r2SCAN+rVV10 run on originally adsorbate-free Si(100) with buckled dimer rows in p(2×2) order, with 13.5 H nm⁻² added by adsorption, 1.18 nm² surface cell (remark: a rebuilt layer, which a real surface needn't reach; from a provisional projection) finished: mean H-Si ICOHP for added H bonded to 1 Si = -6.08 eV, mean H-Si bond order (ICOBI) for added H bonded to 1 Si = 0.94
r2SCAN+rVV10 run on 4H-SiC(0001), with one H on each top Si atom, after adsorbing 3.1 HCl per nm², 0.98 nm² surface cell (remark: a rebuilt layer, which a real surface needn't reach; from a provisional projection; on the hexagonally stacked one of this polytype's two terraces) finished: mean H-Si ICOHP for added H bonded to 1 Si = -6.28 eV, mean H-Si bond order (ICOBI) for added H bonded to 1 Si = 0.87